Within r²SCAN, Ag1 Au3 Ti2 (Imma) is found to have an average distance between Au and its 12 nearest neighbours of 2.950 Å.

Cd substituting for In in InAl4P5 (I-4m2) (1 in 5) was studied in r2SCAN+D3(BJ)-ATM (remark: doubtful: it includes the strain energy of another functional's geometry), where its substitution energy equals 1.38 eV.

Mg incorporated on the Al sublattice in fluorite-type PtAl2 (substituted fraction x = 1/16) was studied in r²SCAN, where its electronic density of states near the Fermi level (within about 0.4 eV) equals 0.369 states/eV per atom.

C3 Cd2 Hg1 N6 (C2/m) was studied in r²SCAN, where its volume per atom equals 13.6 Å^3/atom.

Within optB86b-vdW, Ti incorporated on the Nb sublattice in B1 Nb2 Ru6 (Fm-3m) (substituted fraction x = 1/8) (remark: doubtful: the average over energy may be far from the value at the Fermi level itself, and can even change the other way) is found to have an electronic density of states near the Fermi level (within about 0.4 eV) of 0.785 states/eV per atom.

Al3 Ge2 Ni1 Sr3 (P-62m) was studied in GGA-PBEsol, where its electronic density of states near the Fermi level (within about 0.4 eV) equals 0.467 states/eV per atom, its GH equals 36.74 GPa, its Young's modulus (Voigt–Reuss–Hill average) equals 91.14 GPa, its c11 equals 88.10 GPa, its c12 equals 36.16 GPa and its c13 equals 42.38 GPa.

Within r²SCAN, the In8 Sr1 (100) surface (I4/mmm) (9.8 Å thin film) (remark: doubtful: the cells may differ in a second way, such as a distortion that only some of them made, so their differences needn't come from the stated change) is found to have a work function of 3.93 eV.

Within r²SCAN, Ca2 Cu3 O5 (Cmmm) is found to have an electronic density of states near the Fermi level (within about 0.4 eV) of 0.247 states/eV per atom.